SrNiGe2 in R-3m | HSE06 | density of states within about 0.4 eV of the Fermi energy: 0.244 states/eV per atom
Co25Pb2 in I4/mmm, middle pair | r2SCAN | shortest Pb–Pb distance: 3.631 Å
tetragonal yttrium niobate(101) surface in I41/a, 9.3-Å-thick slab | r2SCAN | surface formation energy: 1.22 J/m^2
Al7As6Sb in R3m | r2SCAN+D3(BJ) | calculated max. energy gap near EF: 0.798 eV | calculated electronic gap between occupied and empty levels: 0.798 eV
In3NPAs in Cm, neutral As interstitial, 36-atom cell | r2SCAN (remark: doubtful: the moment doesn't fit the electron count, so bands are partly filled on this k-mesh) | total spin moment per cell: 0.889 Bohr magnetons | largest local spin magnetic moment μ_spin: 0.133 Bohr magnetons
Au8Sn(001) surface in I4/mmm, 8.2-Å-thick slab | LDA | work function: 5.01 eV
V6PtGa in Pm-3, v_Pt (q = 0), 32 atoms per supercell, pure elements as reference | r2SCAN | defect formation enthalpy ΔHf: 5.34 eV
MgY2HfO6(010) surface in P21/c, 11.3-Å-thick slab | r2SCAN | IP: 6.10 eV
NbMoS2Se2 in C2/m | r2SCAN+D3(BJ) | a: 25.55 Å | lattice constant b: 3.327 Å | unit cell dimension c: 5.747 Å | crystallographic density Dx: 5.682 g/cm^3 | nearest-neighbor distance averaged over all atoms: 2.458 Å | conventional-cell β: 100.5 deg
Hf5TiN6 in P2/m, Ti_Hf (q = 0) (site 3 of 3), 24-atom host supercell | HSE06 | density of states within about 0.4 eV of the Fermi energy: 0.293 states/eV per atom
CdHg2Zn2Se5(010) surface in Imm2, 6.3-Å-thick slab | HSE06 | calculated smallest valence-to-conduction band gap at the same k-point: 1.732 eV
KZrF5 in Immm, (001) surface, 4.6 Å film | PBEsol | surface formation energy: 0.18 J/m^2
α-dimanganese trioxide in Ia-3 | rMGGAC | calculated electronic gap between occupied and empty levels: 0.000 eV
Cs2MnF2Cl4 in I4/mmm | r2SCAN+rVV10 | largest local spin magnetic moment μ_spin: 2.675 Bohr magnetons
PrZnSbO in P4/nmm | HSE06+SOC | magnetization M: 0.48 Bohr magnetons per atom
CaPd2Zn2 in P4/mbm, In_Pd, 1/12 substitution | HSE06 | density of states within about 0.4 eV of the Fermi energy: 0.298 states/eV per atom
AlW4 in I4/m | SevenNet-l3i5 (machine-learned potential) | cell volume per atom: 16.0 A^3/atom
U4ReOsAl6(10-10) surface in P-3m1, 13.6-Å-thick slab | r2SCAN (remark: doubtful: the cells may differ in a second way, such as a distortion that only some of them made, so their differences needn't come from the stated change) | magnetization M: 0.54 Bohr magnetons per atom
CuPd5Au6In4 in Fmmm | r2SCAN | average bond length from Cu to its 12 closest atoms: 2.843 Å
Zr3Pd3GeSi2 in Imm2 | HSE06 | strong-absorption edge at α = 10 × 10⁴ cm⁻¹: 1.870 eV | reflectance at 589 nm: 50.85 % | refractive index n (λ = 589 nm): 5.636 | absorption index k at 589 nm: 1.353 | refractive index n (λ = 193 nm): 2.054 | absorption index k at 193 nm: 2.561
TiVCrMn(110) surface in P4mm, 4.1-Å-thick slab | HSE12s (remark: doubtful: a missing or small moment may come from starting with too little spin, or none) | density of states within about 0.2 eV of the Fermi energy: 0.941 states/eV per atom
CaMgCu(100) surface in P4/nmm, 8.5-Å-thick slab | HSE06 | work function: 3.22 eV
TiAu2Al(110) surface in P4/mmm, 6.5-Å-thick slab | r2SCAN | surface formation energy: 1.21 J/m^2
MnCoSi2 in C2/m | HSE06 | calculated band gap Eg: 0.00 eV
MgCdIn4O8 in R3m, V_In (q = 0) (4-fold site), 28-atom host supercell | r2SCAN | total spin moment per cell: 3 Bohr magnetons | largest local spin magnetic moment μ_spin: 0.577 Bohr magnetons
Mn2NiO8 in P-3 | LDA | largest local spin magnetic moment μ_spin: 1.251 Bohr magnetons
Rb2NaMnH6 in P-3m1 | revTPSS (remark: doubtful: it includes the strain energy of another functional's geometry) | ΔHf: -0.15 eV per atom
Cd2Sn2P3As in C2 | PET-OMat-S+D3(BJ) (machine-learned potential) | ΔHf: -0.07 eV per atom
Mg3La2YAg3 in Amm2 | r2SCAN | average bond length from Y to its 11 closest atoms: 3.323 Å
Ba5Mg4In4 in C2/m | r2SCAN | ΔHf: -0.37 eV per atom
rubidium tetracyanoborate in I41/a | DD-r2SCANH | calculated max. energy gap near EF: 10.72 eV | calculated electronic gap between occupied and empty levels: 10.72 eV
TmMn2Ge2 in I4/mmm | LDA+U | calculated band gap Eg: 0.00 eV